r²SCAN+SOC run on Na6AsBi [P-6m2] (remark: doubtful: it includes the strain energy of another functional's geometry) finished: formation energy = -0.5 eV per atom
HSE12s run on Ta2Si(100) surface [No. 62], 6.7 Å thick film (remark: doubtful: it includes the strain energy of another functional's geometry) finished: surface energy = 3.5 J/m²